First-principles data

[r²SCAN+rVV10 with HSE06 band edges] LiCl(100) deposited on La₂O₂Te(102): ΔEv (LiCl relative to La₂O₂Te) = -3.15 eV, ΔEc (LiCl relative to La₂O₂Te) = 2.13 eV
[r²SCAN+rVV10 with HSE06 band edges] Ba₂ZrO₄(110) deposited on trigonal SiO₂(101̄0): ΔEv (Ba₂ZrO₄ relative to SiO₂) = 1.10 eV, ΔEc (Ba₂ZrO₄ relative to SiO₂) = -2.15 eV
[r²SCAN+rVV10 with HSE06 band edges] P-1 CaGe2O5(10-1) on I41/amd TiO2(101): ΔEv (CaGe₂O₅ relative to TiO₂) = 0.188 eV, ΔEc (CaGe₂O₅ relative to TiO₂) = 1.27 eV
[r²SCAN+rVV10 with HSE06 band edges] YScO₃(100) deposited on rhombohedral LaAlO₃(101̄4): ΔEv (YScO₃ relative to LaAlO₃) = -0.120 eV, ΔEc (YScO₃ relative to LaAlO₃) = 0.939 eV
[r²SCAN+rVV10 with HSE06 band edges] CaSe(100) deposited on BaGeO₃(001): ΔEv (CaSe relative to BaGeO₃) = 2.58 eV, ΔEc (CaSe relative to BaGeO₃) = -0.0751 eV
[r²SCAN+rVV10 with HSE06 band edges] KF(100) deposited on AgAlTe₂(110): ΔEv (KF relative to AgAlTe₂) = -3.60 eV, ΔEc (KF relative to AgAlTe₂) = 2.84 eV
[r²SCAN+rVV10 with HSE06 band edges] Na₂O(111) deposited on CaF₂(111): ΔEv (Na₂O relative to CaF₂) = 4.13 eV, ΔEc (Na₂O relative to CaF₂) = -1.77 eV
[r²SCAN+rVV10 with HSE06 band edges] P-3m1 CaO2H2(0001) on F-43m BN(110): ΔEv (CaO₂H₂ relative to BN) = 1.47 eV, ΔEc (CaO₂H₂ relative to BN) = 1.82 eV